Simulation summary

The band of the rock of CH3 bonded to N (the lower in wavenumber of 2 such; 3 modes per cell) at the reacting site after the step O-H* + SiMe3(NMe2) → O-SiMe2(NMe2)* + CH4 on amorphous SiO2 with 4.1 OH per nm² (1.5 nm² cell) was studied in r2SCAN+rVV10 (remark: such values missed their lab check in r2SCAN+rVV10; one small patch, and a learned potential made the glass; noisy force constants; the product may have lower forms), where its harmonic wavenumber of the band's lowest mode equals 1138 cm-1 and its harmonic wavenumber of the band's highest mode equals 1184 cm-1.
Ga(iPr)3 adsorbed on hydroxylated α-Al2O3(0001), with 15.3 bridging OH per nm² (coverage 0.73 per nm², intact) was studied in r2SCAN+rVV10, where its deformation energy of the surface equals 0.17 eV, its deformation energy of the adsorbate equals 0.54 eV, its interaction energy of the deformed adsorbate and surface equals -1.84 eV and its nonlocal dispersion term of the adsorption energy equals -0.70 eV.
Within r2SCAN+rVV10, one Ga atom on free-standing monolayer h-BN with a four-atom hole (one N and its three neighbours) whose 6 rim atoms each carry one H (where it lands) is found to have a Bader charge of Ga of 0.05 e, a Hirshfeld moment of Ga of 0.74 μB, a net spin moment of 1 μB, a shortest Ga-B distance of 2.81 Å and a shortest Ga-N distance of 2.83 Å.
Within rev-vdW-DF2, the surface reaction H2* + F* → HF* + H* on the Si-terminated tetragonal MoSi2(112) surface is found to have a H-H distance in the transition state (breaking bond) of 0.99 Å, a H-F distance in the transition state (forming bond) of 1.23 Å, a magnitude of the transition state's imaginary frequency (rigid slab) of 806 cm-1, a net Bader charge on the adsorbate in the transition state of -0.80 e and a zero-point correction to the forward barrier of 0.04 eV.
An O atom (bonded to 3 Ga at 1.81 to 1.99 Å) in amorphous Ga2O3 (defect-free, quenched sample 3) was studied in r2SCAN with semicore states (remark: such values missed their lab check; a learned potential made the glass), where its quadrupole coupling C_Q of ¹⁷O equals 6.67 MHz.
Within optB88-vdW//rev-vdW-DF2, SiI3* → SiI2* + I* on the Si-terminated C54-TiSi2(111) surface (remark: not checked against measurements) is found to have a reaction energy (each species adsorbed separately) of -0.17 eV.
An O atom (bonded to H and C, and to Co of the surface) of intact adsorbed iPrOH on clean Co(0001) (coverage 1.19 per nm²) was studied in RPBE ΔSCF on r2SCAN+rVV10 geometries (remark: not checked against measurements; the hole is probably overscreened in this small cell), where its core-level O 1s binding-energy shift (relative to O bonded to H and C in gaseous iPrOH, after adding the adsorbate-free surface's work function) equals -0.92 eV.
Within PBEsol ΔSCF on r2SCAN+rVV10 geometries, a surface Ru atom (bonded to 9 Ru, and to C of the adsorbate; level with the adsorbate-free surface's top heavy atom; one of 3 alike) beside reacted HfCp2Me2 (split into C11H13Hf (on Ru) and CH3 (on Ru)) on bare Ru(0001) (coverage 0.99 per nm²) (remark: its lab check passed, but had no case like this; other products may be lower) is found to have a core-level Ru 3d5/2 binding energy (from the Fermi level, calibrated to one measured line) of 279.80 eV and a core-level Ru 3d5/2 binding-energy shift (relative to the substrate's own line) of -0.19 eV.
Within HSE06, oxygen interstitial in melt-quenched amorphous InGaZnO4 (3 K/ps) (at a site where it rests at charge 0 as a peroxide ion, with O bonded to Ga at 2.04 Å, Zn at 2.13 Å, In at 2.27 Å, and O bonded to In at 2.16 Å, In at 2.20 Å, Fermi level at the conduction band minimum, against ½O2) (remark: a learned potential made the glass; not checked against measurements, and a related check on crystals missed; one site in one model) is found to have a formation energy (charge -2) of -0.86 eV.
the wet-etch step in which aqueous HF2⁻ breaks the Y-O bond of the Y2O3 cluster model Y(OH)2(H2O)-OY(OH)2(H2O) (3 further explicit waters, etchant at 1 mol/L, a path on which the metal first binds the new group) was studied in ωB97M-V/C-PCM//B3LYP-D4 (remark: this method missed its lab check; the metal has fewer neighbors than in many solids, so may react far more easily than its film; the metal may hold too few waters; ωB97M-V's barriers on metals are below measured ones; forms with a further bridge, which can be much lower, were left out), where its Gibbs energy barrier at 25 °C (largest rise from the reactants or any minimum reached first) equals 64.9 kJ/mol and its log10 of the Eyring rate per bond in s⁻¹ (25 °C, 1 mol/L of etchant) equals 1.4.
Within harmonic transition-state theory on rev-vdW-DF2, the reaction Al(CH3)3* + WCl5* → Al(CH3)3Cl* + WCl4* on W(110) (remark: this method missed its lab check on barriers; a bond is so stretched that an adsorbate may be little more than its pieces; only an estimate, as no saddle converged) is found to have a log10 of the backward rate constant in s⁻¹ (300 °C, per site at unit coverages) of 3.1.
Within r2SCAN+rVV10, H2 adsorbed on a full inhibitor layer of methanethiol (bound by MeSH → CH3S* + ½ H2; 6.1 per nm²) on clean Cu(111) (1.48 nm² cell) is found to have a change in the cell's dipole moment on adsorption (positive if its positive end points outward) of -0.01 e Å, a change in work function on adsorption of 0.01 eV, a zero-point correction to the adsorption energy of 0.05 eV and a harmonic entropy of adsorption (250 °C, 1 bar) of -71 J/(mol K).
Within harmonic transition-state theory on RPBE//rev-vdW-DF2, the decomposition of surface-bound MoCl5 to surface-bound MoCl4 and Cl on Mo(110) with 5.3 coadsorbed NH per nm² (1.12 nm² cell) (remark: the layer rearranges into a higher form than its reference, and a lower one may exist; may be too fast, as any rise to the separated fragments isn't counted; further bonds break past the saddle) is found to have a log10 of the reaction probability per collision from the gas (300 °C, if the layer doesn't block it) of 0.0.
The reaction N-H* + Mo(NtBu)2(NMe2)2 → N-Mo(NtBu)2(NMe2)* + HNMe2 (Mo(NtBu)2(NMe2)2 = bis(tert-butylimido)bis(dimethylamido)molybdenum) at a full inhibitor layer of acetylacetone (enol) (bound by Hacac + NH2* → C5H7O2* + NH3; 3.4 per nm²) on amorphous Si3N4 with 4.3 NH2 and 4.3 NH per nm² (1.16 nm² cell, gas at 10 Pa) was studied in transition-state theory on HSE06-D3(BJ)//r2SCAN+rVV10 (remark: not checked against measurements; crowded by its periodic images; from a constrained structure, not a true saddle; its edge-sharing tetrahedra may be unusually reactive; one patch of a glass that a learned potential made; the slab has a lower form; with estimated vibrations), where its log10 of the rate constant of the reaction from the adsorbed state in s⁻¹ (250 °C) equals -62.2.
The H interstitial paired with a B substitutional on In in zinc-blende InP (space group #216) (in its lowest form at each charge) was studied in r²SCAN, where its lowest principal value of the elastic dipole (positive if it expands the crystal) (charge -1, Fermi level at the valence band top) equals -14.2 eV, its middle principal value of the elastic dipole (positive if it expands the crystal) (charge -1, Fermi level at the valence band top) equals -14.2 eV and its highest principal value of the elastic dipole (positive if it expands the crystal) (charge -1, Fermi level at the valence band top) equals -3.7 eV.
Within r2SCAN ΔSCF on HSE06 geometries, an O atom (bonded to 2 Si at 1.59 to 1.60 Å with an angle of 141°; 5.9 Å into the amorphous SiO2 from the interface) in a stack of SiO2 film on the Si(111) substrate (remark: atoms' shifts narrowly missed their lab check; one small model of the interface) is found to have a core-level O 1s binding-energy shift (relative to the mean line inside the amorphous SiO2) of -0.15 eV.